Relaxed structures from a DFT study of F on S's site next to Ti on Mo's site in MoS2 (P63/mmc); 2H polytype, at the measured lattice

They can include metastable forms, forms that only their symmetry keeps from distorting, and reference structures, such as a clean host or a free molecule. Many lattices were held, and may come from another functional. Learned potentials proposed many of the starting structures, and made any amorphous part.

A supercell with the defect (1 F, 39 Mo, 79 S and 1 Ti atoms, charge -1), relaxed in r2SCAN:
120
Lattice="12.676 0 0 1.5845 -2.7444 -12.324 1.5845 13.7222 0" pbc="T T T"
S 6.303 -1.823 -10.791
S 9.506 -1.83 -10.805
S 12.709 -1.824 -10.791
S 4.737 0.888 -10.799
S 7.919 0.922 -10.816
S 11.094 0.92 -10.815
S 14.276 0.887 -10.799
S 3.167 3.647 -10.799
S 6.335 3.666 -10.811
S 9.509 3.667 -10.815
S 12.678 3.662 -10.812
S 4.751 6.414 -10.802
S 7.923 6.412 -10.809
S 11.092 6.411 -10.805
S 14.259 6.406 -10.806
S 3.182 9.182 -10.787
S 6.323 9.184 -10.787
S 9.5 9.158 -10.797
S 12.682 9.157 -10.797
F 3.168 -1.847 -10.43
Mo 7.918 -0.904 -9.26
Mo 11.095 -0.905 -9.26
Mo 6.333 1.833 -9.262
Mo 9.507 1.837 -9.263
Mo 12.68 1.831 -9.261
Mo 4.752 4.576 -9.254
Mo 7.926 4.578 -9.258
Mo 11.092 4.576 -9.256
Mo 14.255 4.573 -9.252
Mo 3.161 7.316 -9.25
Mo 6.343 7.317 -9.252
Mo 1.591 -0.907 -9.214
Mo 4.745 -0.906 -9.215
Mo 3.168 1.813 -9.24
Mo 9.506 7.322 -9.25
Mo 12.677 7.321 -9.248
Ti 4.751 10.072 -9.218
Mo 7.928 10.084 -9.236
Mo 11.091 10.064 -9.247
Mo 14.253 10.083 -9.235
S 1.566 0.908 -7.685
S 4.771 0.909 -7.686
S 7.923 0.925 -7.708
S 11.089 0.923 -7.707
S 3.168 3.659 -7.698
S 6.34 3.662 -7.704
S 9.507 3.662 -7.704
S 12.673 3.658 -7.701
S 4.753 6.41 -7.703
S 7.923 6.403 -7.697
S 11.091 6.404 -7.698
S 14.258 6.402 -7.695
S 3.173 9.147 -7.685
S 6.332 9.148 -7.687
S 9.508 9.152 -7.69
S 12.673 9.151 -7.689
S 4.753 11.894 -7.662
S 7.922 11.917 -7.691
S 11.09 11.905 -7.704
S 14.259 11.916 -7.69
S 1.585 -0.919 -4.635
S 4.754 -0.917 -4.633
S 7.924 -0.916 -4.633
S 11.092 -0.916 -4.633
S 3.171 1.827 -4.636
S 6.339 1.828 -4.634
S 9.508 1.828 -4.634
S 12.675 1.828 -4.635
S 1.586 4.572 -4.636
S 4.754 4.572 -4.636
S 7.923 4.573 -4.636
S 11.093 4.573 -4.636
S 3.17 7.318 -4.636
S 6.337 7.319 -4.637
S 9.508 7.318 -4.637
S 12.677 7.318 -4.636
S 4.754 10.062 -4.635
S 7.922 10.064 -4.636
S 11.093 10.064 -4.635
S 14.262 10.064 -4.635
Mo 1.585 0.912 -3.083
Mo 4.754 0.913 -3.079
Mo 7.923 0.914 -3.079
Mo 11.093 0.914 -3.078
Mo 3.169 3.657 -3.08
Mo 6.338 3.658 -3.08
Mo 9.508 3.659 -3.081
Mo 12.677 3.657 -3.08
Mo 1.586 6.403 -3.081
Mo 4.754 6.403 -3.081
Mo 7.923 6.404 -3.082
Mo 11.092 6.403 -3.081
Mo 3.17 9.148 -3.08
Mo 6.338 9.148 -3.08
Mo 9.508 9.149 -3.082
Mo 12.677 9.149 -3.08
Mo 4.753 11.892 -3.077
Mo 7.923 11.893 -3.078
Mo 11.093 11.893 -3.078
Mo 14.262 11.893 -3.077
S 3.166 1.826 -1.525
S 6.338 1.829 -1.524
S 9.508 1.83 -1.524
S 12.681 1.827 -1.524
S 1.585 4.573 -1.526
S 4.753 4.573 -1.526
S 7.923 4.575 -1.527
S 11.093 4.574 -1.526
S 3.169 7.318 -1.525
S 6.338 7.318 -1.527
S 9.507 7.319 -1.528
S 12.677 7.318 -1.526
S 1.586 10.063 -1.523
S 4.754 10.062 -1.523
S 7.923 10.062 -1.525
S 11.092 10.062 -1.525
S 3.17 12.81 -1.522
S 6.337 12.807 -1.522
S 9.508 12.808 -1.523
S 12.677 12.808 -1.522
